Al(110) + 8.9 I/nm² (adsorbed on the bare surface), 0.90 nm² surface cell | r2SCAN+rVV10 (remark: a rebuilt layer, which a real surface needn't reach) | mean net Bader charge before modification, lifted surface Al atoms bonded to 4 added I atoms -0.07 e | mean Bader charge on the modified surface, lifted Al bonded to 4 added I 2.20 e
surface of amorphous HfO₂, initially clean, with HBr adsorbed at an areal density of 5.0 nm⁻², 1.20 nm² surface cell | r2SCAN+rVV10 (remark: a rebuilt layer, which a real surface needn't reach; one patch of a glass that a learned potential made) | average Bader charge, before surface modification, on surface Hf atoms that receive 1 added Br 2.67 e | average Bader charge on surface Hf atoms with 1 added Br, after surface modification 2.67 e | mean d(Hf–O) of intact back bonds, pre-modification, surface Hf receiving 1 added Br 2.111 Å | average length of the unbroken Hf–O back bonds after surface modification, for surface Hf atoms with 1 added Br attached 2.123 Å
initially bare Si0.5Ge0.5(100), with buckled dimers (p(2×2)), after adsorbing 4.9 Br per nm², 1.23 nm² cell | r2SCAN+rVV10 (remark: one random arrangement of the alloy) | average Bader charge, before surface modification, on surface Si atoms that receive 1 added Br 0.03 e | average Bader charge on surface Si atoms with 1 added Br, after surface modification 0.77 e | bond distance before modification, averaged over the intact back bonds to the Ge and Si neighbors of surface Si that goes on to bind 1 added Br 2.382 Å | post-modification mean length of intact back-bonds to Ge and Si at surface Si sites with 1 added Br 2.411 Å
a rearranged form of amorphous Al2O3 with OH, after adsorbing 7.2 HCl per nm², 1.11 nm² cell | r2SCAN+rVV10 (remark: a rebuilt layer, which a real surface needn't reach; one patch of a glass that a learned potential made) | mean net Bader charge before modification, lifted surface Al atoms bonded to 3 added Cl atoms 2.57 e | mean Bader charge on the modified surface, lifted Al bonded to 3 added Cl 2.50 e | avg. Al–O backbond length, pre-modification (only bonds left intact, raised surface Al with 3 added Cl attached) 1.832 Å | mean bond length after surface treatment for the retained back bonds to oxygen of a lifted surface aluminum atom binding 3 added Cl 1.787 Å
initially clean RuAl(110) after adsorption of 12.0 H atoms per nm², 1.00 nm² surface cell | r2SCAN+rVV10 (remark: r2SCAN+rVV10's magnetism here may be an artefact) | average Bader charge, before surface modification, on surface Ru atoms that receive 2 added H -1.83 e | average Bader charge on surface Ru atoms with 2 added H, after surface modification -1.49 e | mean d(Ru–Al) of intact back bonds, pre-modification, surface Ru receiving 2 added H 2.577 Å | average length of the unbroken Ru–Al back bonds after surface modification, for surface Ru atoms with 2 added H attached 2.596 Å
initially clean InP(110) with 0.7 adsorbed HCl molecules per nm², 1.47 nm² surface cell | r2SCAN+rVV10 | average Bader charge, before surface modification, on surface In atoms that receive 1 added Cl 0.87 e | average Bader charge on surface In atoms with 1 added Cl, after surface modification 1.14 e | mean d(In–P) of intact back bonds, pre-modification, surface In receiving 1 added Cl 2.512 Å | average length of the unbroken In–P back bonds after surface modification, for surface In atoms with 1 added Cl attached 2.568 Å
initially clean NiAl(110) after adsorption of 4.3 I atoms per nm², 0.92 nm² surface cell | r2SCAN+rVV10 | average Bader charge, before surface modification, on surface Al atoms that receive 1 added I 1.51 e | average Bader charge on surface Al atoms with 1 added I, after surface modification 1.73 e | mean d(Al–Ni) of intact back bonds, pre-modification, surface Al receiving 1 added I 2.508 Å | average length of the unbroken Al–Ni back bonds after surface modification, for surface Al atoms with 1 added I attached 2.472 Å
Pt(110) + 18.4 Cl/nm² (adsorbed on the bare surface), 0.87 nm² surface cell | r2SCAN+rVV10 (remark: a rebuilt layer, which a real surface needn't reach; its electronic state is in doubt; r2SCAN+rVV10's magnetism here may be an artefact) | average Bader charge, before surface modification, on surface Pt atoms that receive 1 added Cl 0.00 e | average Bader charge on surface Pt atoms with 1 added Cl, after surface modification 0.14 e | mean d(Pt–Pt) of intact back bonds, pre-modification, surface Pt receiving 1 added Cl 2.780 Å | ⟨d(Pt–Pt)⟩ of the intact back bonds after modification for surface Pt bonded to 1 of the added Cl atoms 2.740 Å
surface of amorphous InGaZnO₄, initially clean, with HF adsorbed at an areal density of 6.0 nm⁻², 1.16 nm² surface cell | r2SCAN+rVV10 (remark: a rebuilt layer, which a real surface needn't reach; one patch of a glass that a learned potential made) | average Bader charge, before surface modification, on surface O atoms that receive 1 added H -1.24 e | average Bader charge on surface O atoms with 1 added H, after surface modification -1.25 e | mean length of the intact back bonds to Ga, In, Zn before the modification (surface O bonded to 1 H of the added atoms) 1.913 Å | mean length of the intact back bonds to Ga, In, Zn after the modification (surface O bonded to 1 H of the added atoms) 1.996 Å
rearranged, initially bare β-Ga₂O₃(010) with 5.1 O/nm² each replaced by 2 F, 1.37 nm² surface cell | r2SCAN+rVV10 (remark: a rebuilt layer, which a real surface needn't reach) | average Bader charge, before surface modification, on surface Ga atoms that receive 1 added F 1.98 e | average Bader charge on surface Ga atoms with 1 added F, after surface modification 2.03 e | mean d(Ga–O) of intact back bonds, pre-modification, surface Ga receiving 1 added F 1.963 Å | average length of the unbroken Ga–O back bonds after surface modification, for surface Ga atoms with 1 added F attached 1.939 Å
initially bare GaAs(110), after adsorbing 11.8 Cl per nm², 1.35 nm² cell | r2SCAN+rVV10 (remark: a rebuilt layer, which a real surface needn't reach) | mean net Bader charge before modification, lifted surface As atoms bonded to 1 added Cl atoms -0.63 e | mean Bader charge on the modified surface, lifted As bonded to 1 added Cl 0.38 e | avg. As–Ga backbond length, pre-modification (only bonds left intact, raised surface As with 1 added Cl attached) 2.417 Å | mean bond length after surface treatment for the retained back bonds to gallium of a lifted surface arsenic atom binding 1 added Cl 2.448 Å
surface obtained from the bare (111) face of bixbyite-structured In₂O₃ by exchanging 1.7 O per nm² for 2 Cl apiece, 1.78 nm² surface cell | r2SCAN+rVV10 | average Bader charge, before surface modification, on surface In atoms that receive 1 added Cl 1.92 e | average Bader charge on surface In atoms with 1 added Cl, after surface modification 1.93 e | mean d(In–O) of intact back bonds, pre-modification, surface In receiving 1 added Cl 2.196 Å | average length of the unbroken In–O back bonds after surface modification, for surface In atoms with 1 added Cl attached 2.186 Å
initially bare β-Si3N4(10-10), after adsorbing 1.5 HCl per nm², 1.32 nm² cell | r2SCAN+rVV10 (remark: a rebuilt layer, which a real surface needn't reach) | average Bader charge, before surface modification, on surface Si atoms that receive 1 added Cl 3.12 e | average Bader charge on surface Si atoms with 1 added Cl, after surface modification 3.19 e | mean d(Si–N) of intact back bonds, pre-modification, surface Si receiving 1 added Cl 1.644 Å | average length of the unbroken Si–N back bonds after surface modification, for surface Si atoms with 1 added Cl attached 1.719 Å
Ru(0001), with a quarter layer of O in hcp hollows (2×2), after adsorbing 11.9 Cl per nm², 1.01 nm² cell | r2SCAN+rVV10 (remark: a rebuilt layer, which a real surface needn't reach) | average Bader charge, before surface modification, on surface Ru atoms that receive 1 added Cl 0.18 e | average Bader charge on surface Ru atoms with 1 added Cl, after surface modification 0.38 e | bond distance before modification, averaged over the intact back bonds to the O and Ru neighbors of surface Ru that goes on to bind 1 added Cl 2.611 Å | post-modification mean length of intact back-bonds to O and Ru at surface Ru sites with 1 added Cl 2.608 Å
(2×1) Si(100) with H on every dimer atom, one each, plus 5.1 adsorbed HF per nm², 1.18 nm² surface cell | r2SCAN+rVV10 (remark: a rebuilt layer, which a real surface needn't reach) | average Bader charge, before surface modification, on surface Si atoms that receive 1 added H -0.02 e | average Bader charge on surface Si atoms with 1 added H, after surface modification 0.72 e | mean d(Si–Si) of intact back bonds, pre-modification, surface Si receiving 1 added H 2.364 Å | ⟨d(Si–Si)⟩ of the intact back bonds after modification for surface Si bonded to 1 of the added H atoms 2.364 Å
Cu(100) + 1.0 O/nm² (adsorbed on the bare surface), 1.01 nm² surface cell | r2SCAN+rVV10 | average Bader charge, before surface modification, on surface Cu atoms that receive 1 added O -0.02 e | average Bader charge on surface Cu atoms with 1 added O, after surface modification 0.23 e | mean d(Cu–Cu) of intact back bonds, pre-modification, surface Cu receiving 1 added O 2.499 Å | ⟨d(Cu–Cu)⟩ of the intact back bonds after modification for surface Cu bonded to 1 of the added O atoms 2.534 Å
F/diamond(100), coverage 23.7 F nm⁻², adsorbed on the clean 2×1 reconstruction with symmetric dimers, 1.01 nm² surface cell | r2SCAN+rVV10 (remark: a rebuilt layer, which a real surface needn't reach; r2SCAN+rVV10's magnetism here may be an artefact) | mean net Bader charge before modification, lifted surface C atoms bonded to 2 added F atoms -0.04 e | mean Bader charge on the modified surface, lifted C bonded to 2 added F 1.36 e
initially clean GaN(101̄0) with 3.0 adsorbed HCl molecules per nm², 0.99 nm² surface cell | r2SCAN+rVV10 | average Bader charge, before surface modification, on surface N atoms that receive 1 added H -1.59 e | average Bader charge on surface N atoms with 1 added H, after surface modification -1.50 e | mean d(N–Ga) of intact back bonds, pre-modification, surface N receiving 1 added H 1.858 Å | average length of the unbroken N–Ga back bonds after surface modification, for surface N atoms with 1 added H attached 1.938 Å
initially bare Ge(100), with buckled dimers (p(2×2)), after adsorbing 7.8 Br per nm², 1.28 nm² cell | r2SCAN+rVV10 (remark: a rebuilt layer, which a real surface needn't reach) | mean net Bader charge before modification, lifted surface Ge atoms bonded to 2 added Br atoms 0.03 e | mean Bader charge on the modified surface, lifted Ge bonded to 2 added Br 0.82 e | initial (pre-modification) average length of the surviving Ge–Ge back bonds of a lifted surface Ge that gains 2 Br from the added atoms 2.532 Å | final (post-modification) average length of the surviving Ge–Ge back bonds of a lifted surface Ge that has gained 2 Br from the added atoms 2.520 Å
hydroxylated wz-ZnO(0001) with a bridging OH density of 5.6 nm⁻², after HCl adsorption to 7.4 nm⁻², 1.08 nm² surface cell | r2SCAN+rVV10 (remark: a rebuilt layer, which a real surface needn't reach; the polar slab has an unscreened field) | mean net Bader charge before modification, lifted surface O atoms bonded to 1 added H atoms -1.27 e | mean Bader charge on the modified surface, lifted O bonded to 1 added H -1.25 e | avg. O–Zn backbond length, pre-modification (only bonds left intact, raised surface O with 1 added H attached) 2.000 Å | mean bond length after surface treatment for the retained back bonds to zinc of a lifted surface oxygen atom binding 1 added H 1.929 Å
initially bare CoSi2(111), ending in a Si-Co-Si trilayer, after adsorbing 8.2 H per nm², 1.10 nm² cell | r2SCAN+rVV10 | average Bader charge, before surface modification, on surface Si atoms that receive 1 added H 0.41 e | average Bader charge on surface Si atoms with 1 added H, after surface modification 0.88 e | mean d(Si–Co) of intact back bonds, pre-modification, surface Si receiving 1 added H 2.264 Å | average length of the unbroken Si–Co back bonds after surface modification, for surface Si atoms with 1 added H attached 2.216 Å
initially bare AlN(10-10), after adsorbing 3.2 HCl per nm², 0.93 nm² cell | r2SCAN+rVV10 | average Bader charge, before surface modification, on surface Al atoms that receive 1 added Cl 2.43 e | average Bader charge on surface Al atoms with 1 added Cl, after surface modification 2.50 e | mean d(Al–N) of intact back bonds, pre-modification, surface Al receiving 1 added Cl 1.810 Å | average length of the unbroken Al–N back bonds after surface modification, for surface Al atoms with 1 added Cl attached 1.885 Å
Ni(100) + 12.5 N/nm² (adsorbed on the bare surface), 0.96 nm² surface cell | r2SCAN+rVV10 (remark: a lower structure may exist; a rebuilt layer, which a real surface needn't reach; its electronic state is in doubt; the slab may be too thin) | average Bader charge, before surface modification, on surface Ni atoms that receive 1 added N 0.00 e | average Bader charge on surface Ni atoms with 1 added N, after surface modification 0.18 e | mean d(Ni–Ni) of intact back bonds, pre-modification, surface Ni receiving 1 added N 2.450 Å | ⟨d(Ni–Ni)⟩ of the intact back bonds after modification for surface Ni bonded to 1 of the added N atoms 2.529 Å
Ag(100) + 0.8 Br/nm² (adsorbed on the bare surface), 1.33 nm² surface cell | r2SCAN+rVV10 | average Bader charge, before surface modification, on surface Ag atoms that receive 1 added Br -0.02 e | average Bader charge on surface Ag atoms with 1 added Br, after surface modification 0.09 e | mean d(Ag–Ag) of intact back bonds, pre-modification, surface Ag receiving 1 added Br 2.870 Å | ⟨d(Ag–Ag)⟩ of the intact back bonds after modification for surface Ag bonded to 1 of the added Br atoms 2.893 Å